pyrochlore La<sub>2</sub>Sn<sub>2</sub>O<sub>7</sub> (100) covered by TiO<sub>2</sub> (112) [I4<sub>1</sub>/amd]; r2SCAN+rVV10 with HSE06 band edges; VBM of the film relative to the substrate 1.14 eV; CBM of the film relative to the substrate 0.29 eV
cubic Mg<sub>2</sub>Si (110) covered by rhombohedral RbSmSe<sub>2</sub> (10-14); r2SCAN+rVV10 with HSE06 band edges (remark: 4f levels left out); VBM of the film relative to the substrate -2.00 eV; CBM of the film relative to the substrate -0.03 eV
Pa-3 MgTe2(110) on Pnma SrV2O6(001); r2SCAN+rVV10 with HSE06 band edges; VBM of the film relative to the substrate 3.41 eV; CBM of the film relative to the substrate 0.94 eV
orthorhombic NaAlF<sub>4</sub> (010) covered by tetragonal BaMoO<sub>4</sub> (101); r2SCAN+rVV10 with HSE06 band edges; VBM of the film relative to the substrate 2.22 eV; CBM of the film relative to the substrate -1.55 eV
Pmc21 ScAlN2(100) [wurtzite (11-20)] on I41/amd TiO2(101); r2SCAN+rVV10 with HSE06 band edges; VBM of the film relative to the substrate 2.82 eV; CBM of the film relative to the substrate 3.44 eV
I-42d ZnSnAs2(101) on I-42d ZnSnP2(101), fit 3; HSE (remark: not checked against measurements); VBM of the film relative to the substrate 0.44 eV; CBM of the film relative to the substrate -0.62 eV
cubic C (111) covered by hexagonal Si<sub>3</sub>N<sub>4</sub> (0001); r2SCAN+rVV10 with HSE06 band edges; VBM of the film relative to the substrate -1.44 eV; CBM of the film relative to the substrate -0.96 eV; vs expt.: the interface of C with Si3N4: valence band offset 2.7 eV (C's edge is the higher, film, C is epitaxial graphene on 6H-SiC, XPS)
R3m MoS2(0001) on P21/c La2Si2O7(011); r2SCAN+rVV10 with HSE06 band edges; VBM of the film relative to the substrate 0.27 eV; CBM of the film relative to the substrate -5.26 eV
film of orthorhombic Sc₂Te₃ (001) on rhombohedral RbLaS₂ (101̄4); r2SCAN+rVV10 with HSE06 band edges; VBM of the film relative to the substrate 1.93 eV; CBM of the film relative to the substrate -1.17 eV
R-3m Sr3V2O8(0001) on P63/mmc MgMoN2(0001); r2SCAN+rVV10 with HSE06 band edges; VBM of the film relative to the substrate -4.72 eV; CBM of the film relative to the substrate -0.77 eV
rhombohedral RbLuO<sub>2</sub> (10-14) covered by low-BaSi<sub>2</sub>O<sub>5</sub> (100); r2SCAN+rVV10 with HSE06 band edges; VBM of the film relative to the substrate -1.90 eV; CBM of the film relative to the substrate -0.39 eV
α-B<sub>6</sub>O (10-11) covered by orthorhombic GdAlO<sub>3</sub> (110); r2SCAN+rVV10 with HSE06 band edges (remark: 4f levels left out); VBM of the film relative to the substrate -2.28 eV; CBM of the film relative to the substrate 1.75 eV
tetragonal Ba<sub>2</sub>ZnN<sub>2</sub> (101) covered by tetragonal NaMgAs (101); r2SCAN+rVV10 with HSE06 band edges; VBM of the film relative to the substrate 0.39 eV; CBM of the film relative to the substrate 0.96 eV
stannite-type Ag<sub>2</sub>ZnSnS<sub>4</sub> (001) covered by tetragonal BaSrTi<sub>2</sub>O<sub>6</sub> (110) [perovskite (100)]; r2SCAN+rVV10 with HSE06 band edges; VBM of the film relative to the substrate -1.61 eV; CBM of the film relative to the substrate 0.37 eV
F-43m CdS(110) on Fm-3m Rb2O(111); r2SCAN+rVV10 with HSE06 band edges; VBM of the film relative to the substrate -1.70 eV; CBM of the film relative to the substrate -2.34 eV
hexagonal InN (10-10) covered by cubic BaO (100); r2SCAN+rVV10 with HSE06 band edges; VBM of the film relative to the substrate -0.79 eV; CBM of the film relative to the substrate 1.75 eV